Task: estimate the rev-vdW-DF2 result for the band of the symmetric C-H stretch of CH3 bonded to O (3 modes per cell) at the reacting site after the step O-H* + Hf(OMe)4 → O-Hf(OMe)3* + MeOH on hydroxylated α-Al2O3(0001), with 15.3 bridging OH per nm² (1.4 nm² cell) (remark: such values missed their lab check in r2SCAN+rVV10; the product may have lower forms).
Answer: intensity-weighted ⟨ν̃_harm⟩ 2859 cm-1

Q: What does DFT (PBEsol) give for the band of the Hf-N stretch of N bonded to two C and Hf (mixed with the rock of CH3 bonded to N; the lower in wavenumber of 2 such; one mode per cell) at the reacting site after the step Ge-H* + Hf(NEtMe)4 → Ge-Hf(NEtMe)3* + HNEtMe on Ge(100)-(2×1), with one H on each dimer atom (1.3 nm² cell) (remark: the product may have lower forms)?
A: The harmonic frequency is 498 cm-1.

Q: What does DFT (r2SCAN) give for the Ga–C complex (GaSi–CSi) in Si (charge -1, C3v symmetry, local vibrational mode: the 2nd highest of 2)?
A: The harmonic vibrational frequency is 541 cm-1, the ω_harm (64-site cell, 1 k-point) is 542 cm-1 and the harmonic wavenumber ν̃ with the defect's carbon-12 atom replaced by carbon-13 is 527 cm-1.

Q: What does RPBE at r2SCAN's lattice give for the H–Ca complex (H_{i}–Ca_{Ga}) in β-Ga2O3 (charge 0, at a 6-fold site of Ga, C1 symmetry, local vibrational mode: the 3rd highest of 3, a bend or wag of H across its bond to O)?
A: The ω_harm (80-site cell, 1 k-point) is 996 cm-1.

Q: What does DFT (r2SCAN) give for P on Si's site next to interstitial H in β-Si3N4 (P63/m) (charge 0, Cs symmetry, local vibrational mode: the 2nd highest of 3) (remark: may lie within the host's longitudinal optical band)?
A: The harmonic vibrational frequency is 1161 cm-1 and the ν̃_harm (¹⁴N → ¹⁵N at an N 1.00 Å from the defect H) is 1144 cm-1.

Task: estimate the PBEsol at r2SCAN's lattice result for C in an interstitial position (C_{i}) in monoclinic HfO2 (P2_1/c, #14) (charge +1, C1 symmetry, local vibrational mode: the highest of 2) (remark: its lab check passed, but had no case like this).
Answer: harmonic vibrational frequency 1009 cm-1

Q: What does DFT (PBEsol) give for the band of the antisymmetric W-O stretch of O bonded to three W (the higher in wavenumber of 2 such; 8 modes per cell) on W(110), with half a layer of O in threefold hollows (2×1) (1.1 nm² cell) (remark: such values missed their lab check in r2SCAN+rVV10)?
A: The intensity-weighted ⟨ν̃_harm⟩ is 435 cm-1.

Q: What does rev-vdW-DF2 give for the band of the torsion of OH bonded to Si (one mode per cell) at the reacting site after the step Hf-O-H* + ZrCl4 → Hf-O-ZrCl3* + HCl (earlier: HfCl4 binds at O-H and loses Cl as HCl, then H2O replaces the grafted group's Cl with OH, releasing HCl (three times)) on (101) surface of α-cristobalite SiO2 with 4.9 Q³ silanols/nm² (1.6 nm² cell) (remark: such values missed their lab check in r2SCAN+rVV10; the product may have lower forms; less sure, as it couples to atoms that were held)?
A: The harmonic frequency is 507 cm-1.